Ce$_{3}$Au$_{2}$Sb$_{3}$ [P6$_{3}$/mmc] was studied in r2SCAN+rVV10, where its net magnetic moment μ equals 0.00 μB per atom. Sc$_{3}$Zr$_{3}$In$_{2}$ [Pmmm] was studied in r2SCAN meta-GGA, where its net magnetic moment μ equals 0.00 μB per atom.